Computed values

bare Mo(110) surface, surface Mo atom (bonded to 10 Mo, and to N of the adsorbate; level with the adsorbate-free surface's top heavy atom; one of 2 alike) beside reacted NF3 (split into N (on Mo) and 3 × F (on Mo)), areal coverage of 0.89 per square nanometer by PBEsol ΔSCF on r2SCAN+rVV10 geometries (remark: its lab check passed, but had no case like this; other products may be lower) => core-level Mo 3d5/2 binding energy (from the Fermi level, calibrated to one measured line) 227.88 eV, core-level Mo 3d5/2 binding-energy shift (relative to the substrate's own line) -0.01 eV